Computed values

Calculations on Lu2AsBi (R-3m) with MACE-MPA-0 (machine-learned potential) (remark: without LO-TO splitting) yield a top zone-centre optical mode of 170 cm⁻¹. Calculations on 2H-copper aluminum oxide with MACE-MPA-0 (machine-learned potential) yield an isotropic shear modulus μ (Hill approximation) of 73.94 GPa, a Young's modulus (Voigt–Reuss–Hill average) of 193.4 GPa, an elastic stiffness coefficient c11 of 277.8 GPa, an elastic stiffness coefficient c12 of 86.47 GPa, an elastic stiffness coefficient c13 of 85.52 GPa and an elastic stiffness coefficient c33 of 484.5 GPa.